Simulation summary

Task: estimate the ωB97M-V//ωB97X-D3(BJ) result for the electron-attachment-induced cleavage of vapor-phase SnHI2 into neutral SnHI and the atomic iodine anion (remark: not checked against measurements).
Answer: 0 K thermochemical threshold energy -1.63 eV